crystal	symmetry	theory	mass density [g/cm^3]	decomposition energy ΔEd (compound minus competing phases) [meV atom⁻¹]	energy of cohesion [eV per atom]	DOS at the Fermi level [per eV per atom]	lab value
cubic EuF₂	-	r2SCAN+rVV10	6.55	9	5.52	0.06	density = 6.5 g/cm³ (cubic)
Mn₇Ni₂Bi₈	#164	r2SCAN+rVV10	9.53	74	3.23	0.55	-